First-principles data

MACE-MPA-0 (machine-learned potential) run on PtGeSi (space group F-43m) finished: ΔEf = -0.03 eV/atom
PBEsol run on HfRuCu4 (space group F-43m) finished: ΔEf = -0.12 eV/atom
HSE06 run on KNa2P (space group Pmmn) finished: ΔEf = -0.33 eV/atom
MACE-MPA-0 (machine-learned potential) run on BeZn4SeTe4 (space group Imm2) finished: ΔEf = -0.49 eV/atom
PET-OMat-S (machine-learned potential) run on CsRbLi2BrCl3 (space group Cm) finished: ΔEf = -1.97 eV/atom
PBEsol run on K3CuC4N4 (space group R3c) finished: ΔEf = -0.21 eV/atom
r²SCAN run on WRuAg2 (space group Cmcm) finished: ΔEf = 0.54 eV/atom
r²SCAN run on AgAuCuSbTe4 (space group P222) finished: ΔEf = 0.04 eV/atom
r²SCAN run on BiInO2S (space group P4mm) finished: ΔEf = -1.29 eV/atom
PET-MAD-S 1.6 (machine-learned potential) run on Hf2Si2TeSe (space group P4mm) finished: ΔEf = -0.94 eV/atom
LDA run on RbK5P2 (space group P3m1) finished: ΔEf = -0.29 eV/atom
r²SCAN run on MoNiGe (space group Imma) finished: ΔEf = -0.13 eV/atom
MS-PBEl run on GaAg3 (space group P-6m2) finished: ΔEf = -0.05 eV/atom
MS-B86bl run on SrCa2Cd3Se6 (space group C2) finished: ΔEf = -1.21 eV/atom
vdW-DF3-opt1 run on Sr2PdPtAg2Ge4 (space group C222) finished: ΔEf = -0.55 eV/atom
PET-MAD-S 1.6 (machine-learned potential) run on B3As2Sb (space group Imm2) finished: ΔEf = 0.07 eV/atom
MS-PBEl run on Hf2Pd3Pt3 (space group Fmmm) finished: ΔEf = -1.07 eV/atom
HSE06 run on HgZn2Te3 (space group Imm2) finished: ΔEf = -0.50 eV/atom
HSE06 run on In7N2P4As (space group R3m) finished: ΔEf = -0.05 eV/atom
LDA run on Ta2NbSb (space group Ama2) (remark: doubtful: it includes the strain energy of another functional's geometry) finished: ΔEf = -0.15 eV/atom
PBEsol run on zinc tin nitride (space group R3m) finished: ΔEf = 0.05 eV/atom
WC run on Pt5GaP (space group P4/mmm) (remark: doubtful: it includes the strain energy of another functional's geometry) finished: ΔEf = -0.48 eV/atom
MS-B86bl run on HfZr3Pd2 (space group P4mm) finished: ΔEf = -0.53 eV/atom
SCAN+rVV10 run on zircon-type scandium orthovanadate (space group I41/amd) finished: ΔEf = -3.25 eV/atom
HSE06 run on MoTaW4 (space group Cmmm) finished: ΔEf = -0.07 eV/atom
optB86b-vdW run on Ti4Pd (space group I4/mmm) finished: ΔEf = -0.24 eV/atom
r²SCAN run on Ba3S2Te (space group P-3m1) finished: ΔEf = -2.30 eV/atom
optPBE-vdW run on Zr4PdAg (space group Cmmm) finished: ΔEf = -0.30 eV/atom
r2SCAN+rVV10 run on WZrTe4 (space group R3m) finished: ΔEf = -0.45 eV/atom
LDA run on copper(II) hexafluorotitanate (space group Fm-3m) (remark: doubtful: it includes the strain energy of another functional's geometry) finished: ΔEf = -2.81 eV/atom
LDA run on Ti2TaMo3 (space group Cmm2) (remark: doubtful: it includes the strain energy of another functional's geometry) finished: ΔEf = -0.04 eV/atom
BLYP run on MoRuNi2 (space group Pmm2) (remark: doubtful: it includes the strain energy of another functional's geometry) finished: ΔEf = 0.03 eV/atom